Cd2HgZnS4 (space group P1) was studied in LDA (remark: doubtful: it includes the strain energy of another functional's geometry), where its E − E(Pm order, 62% unlike pairs) equals -2.442 meV/atom.